[DFT (r2SCAN)] AgBiF4 in P4/mmm, (100) surface, ending in half a plane of BiF2 over AgF2: mean of the two principal surface stresses (tension positive) = 0.7 N/m
[DFT (r2SCAN)] C₂O₁₂P₂Sn₄(010) slab in P2₁/c, top layer O (out of CO), then Sn, O (out of SnO), O, P, O, Sn (out of SnO), C (out of CO), 4 O, CO, Sn, SnO, O, O, P, P, O, O, SnO, Sn, CO and 4 O: mean of the two principal surface stresses (tension positive) = -0.1 N/m
[r2SCAN+rVV10] CdMgSSe(11-20) slab in R3m, top layer CdMgSSe, then CdMgSSe: mean of the two principal surface stresses (tension positive) = 0.3 N/m
[DFT (r2SCAN)] B1 hafnium(IV) carbide(110) slab, top layer HfC, then HfC: mean of the two principal surface stresses (tension positive) = 0.9 N/m
[DFT (r2SCAN)] AlGaS₃(010) slab in Cc, top layer AlGaS3, then AlGaS3: mean of the two principal surface stresses (tension positive) = -0.2 N/m
[DFT (r2SCAN)] AlB2-type chromium diboride(10-10) slab, top layer half a plane of Cr, then B: mean of the two principal surface stresses (tension positive) = 3.2 N/m
[DFT (r2SCAN)] CuAuSn in I4/mmm, (001) surface, ending in Sn over Au: mean of the two principal surface stresses (tension positive) = 0.9 N/m
[DFT (r2SCAN)] Ta2CN in P4/mmm, (100) surface, ending in half a plane of TaC over TaN: mean of the two principal surface stresses (tension positive) = 4.2 N/m
[DFT (r2SCAN)] CaRh₂Sn₂(100) slab in P4/nmm, top layer CaRh₂Sn₂, then CaRh₂Sn₂: mean of the two principal surface stresses (tension positive) = 1.4 N/m
[DFT (r2SCAN)] LaOs2Si2 in I4/mmm, (001) surface, ending in half a plane of La over Si: mean of the two principal surface stresses (tension positive) = 0.4 N/m
[DFT (r2SCAN)] OsAl in Pm-3m, (100) surface, ending in half a plane of Al over Os: mean of the two principal surface stresses (tension positive) = 2.9 N/m
[DFT (r2SCAN)] Ba₄O₁₀Sc₃(001) slab in I4/mmm, top layer O, then Ba: mean of the two principal surface stresses (tension positive) = 1.1 N/m
[DFT (r2SCAN)] skutterudite iridium triphosphide(100) slab in Im-3, top layer half a plane of P, then P and Ir: mean of the two principal surface stresses (tension positive) = 1.5 N/m
[DFT (r2SCAN)] NdRhSi2 in Cmcm, (010) surface, ending in Si over Nd: mean of the two principal surface stresses (tension positive) = 0.3 N/m
[DFT (r2SCAN)] AgMn4O8 in I4/m, (310) surface, ending in O over 2 O: mean of the two principal surface stresses (tension positive) = 2.6 N/m
[r2SCAN+rVV10] Ba3GaO in Pnma, (100) surface, ending in Ba over BaGaO: mean of the two principal surface stresses (tension positive) = 0.5 N/m